DFT results

At the r²SCAN level, tetragonal Ba2Ca4HfO8 in No. 139 (remark: doubtful: the cell and its end members may not have kept one structure) shows an energy of mixing from Ba6HfO8 and Ca6HfO8 in the Fm-3m structure of 151.4 meV/atom.